Calculated properties

| Crystal | Symmetry | System | Theory | Remark | Result |
|---|---|---|---|---|---|
| gaseous SiCl(OSiH3) | - | name: chloro(siloxo)silicon | G0W0@ωB97X-D3(BJ)//ωB97X-D3(BJ) | - | binding energy of occupied level 1 counted down from the HOMO, degenerate levels counted once 10.0 eV; binding energy of occupied level 2 counted down from the HOMO, degenerate levels counted once 11.9 eV; binding energy of occupied level 3 counted down from the HOMO, degenerate levels counted once 12.1 eV; binding energy of occupied level 4 counted down from the HOMO, degenerate levels counted once 12.4 eV; binding energy of occupied level 5 counted down from the HOMO, degenerate levels counted once 12.4 eV; binding energy of occupied level 6 counted down from the HOMO, degenerate levels counted once 14.3 eV |
| amorphous In-Zn oxide (In:Zn = 2:1) | - | In atom (bonded to 6 O at 2.08 to 2.51 Å), defect-free, quenched sample 6 | DFT (r2SCAN) | such values missed their lab check, which had only other elements; a learned potential made the glass | C_Q (e²qQ/h) of ¹¹⁵In -308 MHz; η (EFG) 0.29 |
| bare Rh(111) | - | band of the C-H stretch of CH bonded to two C and Rh (the lower in wavenumber of 2 such; one mode per cell) at the reacting site after the step RuCp2 → Ru(C5H5)* + C5H5*, 1.0 nm² cell | r2SCAN+rVV10 | such values missed their lab check in r2SCAN+rVV10; the product may have lower forms | harmonic wavenumber 3102 cm-1; fundamental frequency in the Morse oscillator model 2970 cm-1; harmonic freq. (deuterated, H → D) 2287 cm-1 |
| bare tetragonal SrTiO3(001), TiO2-ended | - | ordered monolayer of the thiol C8H18S (R-SH → RS* + H*, R = octyl, H* on a surface anion), coverage 4.95 molecules nm⁻², 3 per surface cell | rev-vdW-DF2 | this kind of calculation missed its lab check; protons moved, so the layer isn't quite the equation's product | film thickness from the topmost atom of the uncoated substrate to the topmost atom of the monolayer, ignoring hydrogen 11.3 angstrom |
| reaction Cu(Cp)* → Cu(cyclo[CCHCHCHCH])* + H* on Al/Cu-terminated η2-CuAl(001) (axes b < c < a) | - | - | harmonic transition-state theory on RPBE//rev-vdW-DF2 | - | 200 °C forward rate constant, log10(k/s⁻¹) -1.9; 300 °C forward rate constant, log10(k/s⁻¹) 0.5; 400 °C forward rate constant, log10(k/s⁻¹) 2.3; log10 of the reverse rate constant in s⁻¹ at 300 °C, per site at unit coverages 3.5 |
| single hydrogen atom at an oxygen vacancy site in amorphous In-Ga-Mg oxide, cation ratio In:Ga:Mg = 1:1:1 | - | 12 electron-trapping sites sampled, Fermi level at the CBM | HSE06 (relaxed in HSE06) | a learned potential made the glass; not checked against measurements | fraction of sites with stable charge state +1 83 %; fraction of sites with stable charge state -1 17 % |
| ordered In$_{0.75}$Al$_{0.25}$As | P$\bar{4}$3m | erbium-on-indium substitution, atomically ordered alloy | r2SCAN+rVV10 | - | net atomic charge of Er from Bader analysis, defect charge state 0 1.72 e |
| sulfur vacancy with an added nitrogen atom near the interface of amorphous HfO$_{2}$ deposited on monolayer MoS$_{2}$ | - | 1.5 Å inside the MoS$_{2}$ monolayer, measured from interface 1 | HISS | one site in one model; not checked against measurements | ΔE of passivation with a N$_{2}$ molecular reference at E$_{F}$ = E$_{midgap}$(1L MoS$_{2}$), negative = exothermic -0.89 eV; passivation reaction energy (negative if exothermic) from NH3, releasing 3/2 H2 (Fermi level at mid-gap of monolayer MoS2) 0.34 eV |
| the aqueous cleavage of the Si-Ge bond of SiH2-Ge on an edge of a ten-atom cage cut from silicon and capped with H, as on a (100) face, with Si elsewhere (a cluster model of SiGe) by HF | - | 3 further explicit waters, etchant at 1 mol/L, an alternative to the lowest path found, associative path | r2SCAN-D4/SMD//B3LYP-D4 | this method missed its lab check; ωB97M-V's barriers for Ge and SiGe are far above those from measured etch rates | largest free energy barrier at 25 °C measured from the reactants or any preceding minimum 91.2 kJ/mol |
| Mo$_{3}$Si | Pm$\bar{3}$n | freestanding 0.92-nm-thick (100)-oriented thin film, slab of 7 atomic layers ending in molybdenum/silicon planes on both sides | PBEsol + non-self-consistent spin-orbit coupling on rescaled r2SCAN geometries | - | density of states at the Fermi level 0.713 states/(eV atom) |
| a 4-atom Sn cluster on Si(100)-(2×1), with one H on each dimer atom | - | lowest form found, unreacted with the surface | rev-vdW-DF2 | the same calculation in r2SCAN+rVV10 missed its lab check; rests on an intact structure that is metastable against reacting with the surface | fragmentation energy, N → 2 + 2 atoms, both fragments adsorbed 1.94 eV |
| initially clean Ir(100) after adsorption of 27.2 F atoms per nm² | - | reaction F(g) → F(surface), 1.18 nm² surface cell | RPBE//r2SCAN+rVV10 | r2SCAN+rVV10 missed its lab check; a rebuilt layer, which a real surface needn't reach | average reaction energy from zero to this coverage -2.73 eV |